Computed values

DFT (r2SCAN) gives In<sub>2</sub>Pd<sub>2</sub>Ca [P4/nmm] a resistivity times mean free path along worst axis of 23.8 ×10⁻¹⁶ Ω m².
r2SCAN+rVV10 predicts that SnAsSe<sub>3</sub> [P6<sub>3</sub>mc] has a resistivity times mean free path along worst axis of 28.5 ×10⁻¹⁶ Ω m².
DFT (r2SCAN) predicts that Au<sub>4</sub>Cu<sub>3</sub>Mg<sub>2</sub> [C2/m] has a resistivity times mean free path along worst axis of 12.1 ×10⁻¹⁶ Ω m².
DFT (r2SCAN) predicts that RhFeMg<sub>4</sub>La<sub>2</sub> [Amm2] has a resistivity times mean free path along worst axis of 78.3 ×10⁻¹⁶ Ω m².